DFT results

Q: What does vdW-DF-C09 give for N at the O position (N_O) (site 2 of 2) in CrAlO2Cl2 (Pmm2) (25% N substitution)?
A: The computed largest gap near EF is 1.161 eV and the computed ε(lowest unoccupied) − ε(highest occupied) is 0.000 eV.

Task: estimate the DFT-PBEsol result for a neutral Zr-on-Hf antisite (Zr_Hf) (site 1 of 2) in Hf3ZrO8 (Pmm2) (24-atom supercell).
Answer: computed largest gap near EF 4.262 eV and computed ε(lowest unoccupied) − ε(highest occupied) 4.262 eV